Computed values

- Ti6CrNi5 (Cmmm): GGA-PBEsol DOS near E_F (about ±0.4 eV) 1.210 states/eV per atom